Simulation summary

With r2SCAN, we obtain for the H-P pair (H(i)–P(Si)) in β-Si3N4 (total magnetic moment 1 μB for q = -1 and 0 μB for q = -2) (remark: it has rearranged away from the named sites; one charge is never the lowest (negative U); this method missed its lab check) a double acceptor level (−/2−) above Ev of 3.52 eV and a double acceptor level (−/2−) below Ec of 1.47 eV.

With ωB97X-D3(BJ), we obtain for the gas-phase reaction HfCpCl3 + HOSiH2OSiH2OH → Hf(OSiH2OSiH2OH)CpCl2 + HCl (second reactant: a molecular model of a pair of neighbouring silanols; surface modeled: silica) a Hf-O distance (new bond, first product) of 1.93 Å, a Hf-O Mayer BO (bond formed, product 1) of 1.03, a charge on Hf in the first product from Hirshfeld population analysis of 0.64 e, an interatomic distance R(H-Cl) of the newly created bond in the second product of 1.28 Å and a second-product Mayer bond order for the newly created H–Cl bond of 0.99.

Calculations on tetrakis(dimethylamido)hafnium adsorbed on a full inhibitor layer of 1,2,4-triazole (bound by triazole + OH* → C2H2N3* + H2O; 4.2 per nm²) on amorphous HfO2 with 6.7 OH per nm² (1.19 nm² cell) with transition-state theory on HSE06-D3(BJ)//r2SCAN+rVV10 (remark: not checked against measurements; one patch of a glass that a learned potential made; with estimated vibrations) yield a kB T² d ln k_des/dT for molecular desorption at 250 °C of 1.27 eV, a lg(k_des/s⁻¹), molecular desorption, T = 150 °C of 6.9, a lg(k_des/s⁻¹), molecular desorption, T = 250 °C of 9.8 and a lg(k_des/s⁻¹), molecular desorption, T = 350 °C of 11.8.

Calculations on a substitutional Ag dopant in Ge (total magnetic moment 2 μB for q = -1 and 1 μB for q = -2) with HSE06 (remark: the spin is unsure; such values missed their lab check) yield a reorganisation energy λ for q = -1, starting at the q = -2 equilibrium geometry of 0.07 eV, a SHR in charge state -1, from the geometry of charge state -2 of 6.1, an effective phonon frequency ħΩ for charge state -1 in the -1/-2 configuration coordinate diagram of 11 meV, a reorganisation energy λ for q = -2, starting at the q = -1 equilibrium geometry of 0.08 eV, a SHR in charge state -2, from the geometry of charge state -1 of 7.2 and an effective phonon frequency ħΩ for charge state -2 in the -1/-2 configuration coordinate diagram of 11 meV.